Calculations on intermetallic Mg3Pt2Zn2 [C2/m, #12] with r²SCAN yield an interband ε2 (3 eV) of 8.2 and an interband ε2 (5 eV) of 5.0.
With r2SCAN+rVV10 shifted to the HSE06 gap, we obtain for the rubidium yttrium chloride RbYCl4 [C2/c, #15] a refractive index at 589 nm (at 61° from c) of 1.66, a refractive index at 589 nm (along b) of 1.69 and a refractive index at 589 nm (at 26° from a) of 1.70.
With r2SCAN+U+rVV10 shifted to the HSE06 gap, we obtain for TiAtCl2 [Amm2] a calculated onset above band gap of 0.06 eV, an onset of direct absorption at 10 per μm of 2.57 eV, a direct absorption at 589 nm of 0.00 per μm and an efficiency of an ideal solar cell 0.5 μm thick by direct absorption of 15.1 %.
Calculations on intermetallic Ca3Y [P4/nmm, #129] with r²SCAN yield a net moment of 0.13 μB per atom.